With PBEsol, we obtain for the Au impurity on the (111) surface of copper (Cu) [Fm-3m, cubic] (unreconstructed (557) slab with close-packed, square-faceted steps and 12.4 Å terraces, Au embedded in the outermost layer on central terrace Cu sites at 7.6 Å intervals parallel to the step) a height above the unrelaxed terrace of 0.16 Å and a shortest Au-Cu distance of 2.57 Å.